Simulation summary

crystal, symmetry, system, method, remark, total magnetic moment per cell [μ_B], largest atomic spin magnetic moment [μ_B]
ordered Ta0.5Nb0.5N, Imm2, "Ti_Ta, 1-in-9 replacement", DFT (PBEsol), doubtful, 0.003, 0.000